[r2SCAN+rVV10] perovskite BaTiO3 with 3 Ca for Ba in 8 formula units, one quasi-random cell, stress-free, space group Pmm2, pseudocubic axes a ≤ b ≤ c (remark: not checked against measurements; the perovskite cell's tilts and polarity may come from its cation order; includes local shifts around the defects): average polar displacement of Ti along a = 0.000 Å, polar displacement parallel to b averaged over titanium sites = 0.000 Å, mean Ti polar displacement along the c axis = 0.198 Å
[r2SCAN on HSE06 geometries] rutile TiO2 (P42/mnm), Fe on Ti's site, charge 0, spin 2, about D2h symmetry, nucleus: Fe with 6 O at 1.87 to 2.06 Å, part of the defect and with the most spin: Voronoi atomic spin population ρ = 3.379 electrons
[DD-RSH-CAM] paratellurite (tellurium(IV) oxide), Zn(i) (remark: a lower state may be missing; the host's gap may be too wide; this method missed its lab check): (2+/0) level relative to the valence band maximum = 2.98 eV, (2+/0) level's depth below the conduction band minimum = 1.95 eV
[LDA] Ruddlesden-Popper phase Sr4Ti3O10, (001) film at -2% biaxial strain, space group Cmce, the ideal Ruddlesden-Popper cell's axes a ≤ b (remark: the same calculation in PBEsol on the r2SCAN+rVV10 structure missed its lab check): optical dielectric constant along the a axis = 5.82, ion-clamped dielectric constant along b = 5.82, high-frequency dielectric constant along c = 5.48
[B2GP-PLYP-D3(BJ)//ωB97X-D3(BJ)] gas-phase ion-pair formation e⁻ + Sr(allyl) → Sr⁺ + allyl⁻ + e⁻ (remark: not checked against measurements): thermochemical threshold at 0 K = 6.74 eV
[ωB97M-V//ωB97X-D3(BJ)] gaseous YCl(OEt), name: chloro(ethoxo)yttrium (remark: not checked against measurements): adiabatic electron affinity Eea = 1.11 eV
[ωB97M-V//ωB97X-D3(BJ)] the gas-phase dissociation InMe2(CH2SiMe3)⁺ → InMe2 + CH2SiMe3⁺ (rearranged) (remark: not checked against measurements): D(0 K) = 1.45 eV
[HSE06 on r2SCAN geometries] melt-quenched amorphous InGaZnO4 (quench rate 3 K/ps), O atom (bonded to 1 In, 2 Ga and 1 Zn; 3.12 Å from the defect) at an O vacancy (charge +2; the missing O was bonded to 3 In; nearest metals In at 2.3 Å, In at 2.6 Å, In at 2.7 Å, Ga at 2.8 Å and Ga at 3.1 Å) (remark: such values missed their lab check; a learned potential made the glass): electric quadrupole coupling constant C_Q of the O-17 nucleus = 3.33 MHz